compound; space group; method; remark; transverse speed of sound in a polycrystal [km/s]; elastic Debye temperature [K]
PNSe; I212121; DFT (LDA); -; 2.708; 335.6
Rb2AcYTeS3; Pm; PET-MAD-S 1.6 (machine-learned potential); -; 2.273; 234.9
orthorhombic Cu2TaMg; Pmmm, no. 47; DFT-HSE06; -; 2.297; 309.1
orthorhombic CuLa2PS5; Ima2, no. 46; DFT-PBEsol; -; 2.556; 314.2
orthorhombic Nb3Ta3C4; Amm2, no. 38; PET-OMat-S (machine-learned potential); -; 3.005; 434.1
tetragonal Fe2MnTi3; P4/mmm, no. 123; DFT-PBEsol; -; 3.600; 516.4
rhombohedral TiHfMg2O6; R3, no. 146; MACE-MPA-0 (machine-learned potential); -; 3.788; 561.1
trigonal Mo6B2Ge; P312, no. 149; PET-MAD-S 1.6 (machine-learned potential); -; 3.042; 416.3
monoclinic CaSr2Ba3Si2Cl4; C2, no. 5; DFT-PBEsol; doubtful: it relaxed to a cell whose proportions differ from the given one's by over 8%; 1.827; 192.1
rhombohedral CoYF6; R-3, no. 148; DFT-PBEsol; -; 2.200; 276.9
orthorhombic SnNb2Zr2Ge; Cmcm, no. 63; DFT-HSE06; -; 2.806; 345.6
monoclinic Mg2Ca2PAsI2; P2/m, no. 10; DFT-r2SCAN; -; 2.591; 280.8
monoclinic Al6InP4Sb3; Cm, no. 8; DFT-PBEsol; -; 3.068; 350.8
BaAg2HfSeS3; P1; PET-OMat-S+D3(BJ) (machine-learned potential); -; 1.371; 157.1
Ca4Cu4As2BiSb; Imm2; DFT-PBEsol; -; 2.532; 301.5
orthorhombic WRuCo4Si4; Cmmm, no. 65; DFT-HSE06; -; 2.473; 364.3
monoclinic AlGaIn2Se4; C2, no. 5; DFT-PBEsol; -; 1.190; 133.4
monoclinic Zr2In2Ag2TeSe5; Pm, no. 6; PET-MAD-S 1.6 (machine-learned potential); -; 1.437; 160.9
La4Ir4NiPd; C2/m; SevenNet-0 (machine-learned potential); -; 1.229; 147.9
monoclinic WScN3; P2_1/m, no. 11; DFT-PBEsol; -; 2.854; 397.6
monoclinic Cu2PtRhTe8; C2/m, no. 12; PET-OMat-S (machine-learned potential); -; 1.586; 177.7
orthorhombic Zn2Y; Imma, no. 74; DFT-PBEsol; -; 2.599; 321.7
CsRb3K2Tl2Te4; Pm; DFT-PBEsol; -; 0.971; 91.29
orthorhombic TiAg3LiSe2S2; Cmm2, no. 35; PBEsol+U; -; 1.637; 191.0